According to LDA, PbCdNa2(110) surface (F-43m) (8.0-Å-thick slab) has a density of states within about 0.2 eV of the Fermi energy of 0.499 states/eV per atom.

At the revPBE level, zinc-blende tantalum carbide shows a density of states within about 0.2 eV of the Fermi energy of 0.355 states/eV per atom and a mean carrier speed at the Fermi energy of 6.987 10⁵ m/s.

At the PBEsol level, GaZr2(100) surface (I4/mcm) (9.9-Å-thick slab) shows a density of states within about 0.2 eV of the Fermi energy of 1.018 states/eV per atom.

At the PBEsol level, WTa(100) surface (Cmmm) (11.2-Å-thick slab) shows a density of states within about 0.2 eV of the Fermi energy of 1.097 states/eV per atom.

At the WC level, the (010) surface of NiAl3 (C2/m) (4.2 Å film) shows a density of states within about 0.2 eV of the Fermi energy of 0.489 states/eV per atom.

At the PBE level, MoZrSi(110) surface (Fmmm) (4.4-Å-thick slab) shows a density of states within about 0.2 eV of the Fermi energy of 0.938 states/eV per atom.

At the PBE level, VScGe2Si2(010) surface (Amm2) (5.4-Å-thick slab) shows a density of states within about 0.2 eV of the Fermi energy of 0.766 states/eV per atom.

At the RPBE level, WC-type niobium nitride shows a density of states within about 0.2 eV of the Fermi energy of 0.109 states/eV per atom.

At the LDA level, Pt2GeSi(010) surface (Pmc2_1) (18.0-Å-thick slab) (remark: doubtful) shows a density of states within about 0.2 eV of the Fermi energy of 0.377 states/eV per atom.

At the PBE level, SnNiAuIn (P3m1) shows a density of states within about 0.2 eV of the Fermi energy of 0.537 states/eV per atom and a mean carrier speed at the Fermi energy of 7.268 10⁵ m/s.

At the PBEsol level, Ti2GeSi3(100) surface (C2) (6.3-Å-thick slab) shows a density of states within about 0.2 eV of the Fermi energy of 0.648 states/eV per atom.

At the PBEsol level, the (100) surface of manganese phosphide (MnP) (Pnma) (5.1-Å-thick slab) shows a density of states within about 0.2 eV of the Fermi energy of 0.711 states/eV per atom, a near-E_F spin polarization of -16.68 % and a maximum local spin moment of 2.184 μ_B.

According to PBEsol, SnCo2V(110) surface (Fm-3m) (4.2-Å-thick slab) has a density of states within about 0.2 eV of the Fermi energy of 1.316 states/eV per atom, a maximum local spin moment of 0.146 μ_B and a near-E_F spin polarization of -3.21 %.

At the BLYP level, the (010) surface of CoAuSi2 (Pmn21) (11.0 Å film) shows a density of states within about 0.2 eV of the Fermi energy of 0.361 states/eV per atom.

At the rev-vdW-DF2 level, the (111) surface of NiSi2 (Fm-3m) (12.4 Å film) shows a density of states within about 0.2 eV of the Fermi energy of 0.306 states/eV per atom.

At the PBEsol level, the (010) surface of Ta2W2Mo (Cm) (6.7 Å film) (remark: doubtful) shows a density of states within about 0.2 eV of the Fermi energy of 0.879 states/eV per atom.

At the rVV10 level, a sheet of GeGa2Te4 (R3m) (thickness 1 layer) shows a density of states within about 0.2 eV of the Fermi energy of 0.275 states/eV per atom.

At the PBEsol level, covellite copper monosulfide(0001) surface (P6_3/mmc) (22.0-Å-thick slab) shows a density of states within about 0.2 eV of the Fermi energy of 0.259 states/eV per atom.

At the PBE level, a (110) film of Sc2BC2 (thickness ≈ 9 Å) shows a density of states within about 0.2 eV of the Fermi energy of 0.316 states/eV per atom.

According to RPBE, MgLi5(10-10) surface (P-62m) (9.1-Å-thick slab) has a density of states within about 0.2 eV of the Fermi energy of 0.532 states/eV per atom.

According to PBEsol, the (11-20) surface of TaSiC2 (R3m) (8.0 Å film) has a density of states within about 0.2 eV of the Fermi energy of 0.238 states/eV per atom.

According to LDA, MoTi3CN(010) surface (Imm2) (6.3-Å-thick slab) has a density of states within about 0.2 eV of the Fermi energy of 0.666 states/eV per atom.

According to rVV10+SOC, PtTiSe2Te2 (P3m1) has a density of states within about 0.2 eV of the Fermi energy of 0.398 states/eV per atom.

According to PBEsol, rock-salt tin arsenide(001) surface (17.2-Å-thick slab) (remark: doubtful) has a density of states within about 0.2 eV of the Fermi energy of 0.491 states/eV per atom.